## MgMnTe2 (space group P-4m2, no. 115)
r2SCANh results
calculated band gap E_g: 3.3 eV